Calculated properties

hybrid DFT (HSE06) predicts that trigonal Al3InLa4N8 in P3121 (remark: without LO-TO splitting) has a top zone-centre optical mode of 807 cm^-1.

DFT (r2SCAN) gives monoclinic TaO5As in C2 (remark: without LO-TO splitting) a top zone-centre optical mode of 981 cm^-1.